DFT results

r2SCAN+rVV10 gives a Cl atom (bonded to Zr, and to Hf of the surface; one of 2 alike) of intact adsorbed ZrCl4 on bare, unpassivated (001) surface of the monoclinic polymorph of HfO₂ (coverage 0.95 per nm²) (remark: the surface is metastable, as it has a lower form; partly dissociated, with a bond stretched by over 18%; a bond of the surface opens) a length of the Cl–Zr bond of 2.63 angstrom, an adsorbate–substrate bond distance d(Cl–Hf) of 2.55 angstrom and a height above the topmost non-hydrogen atom of the adsorbate-free surface of 1.9 angstrom.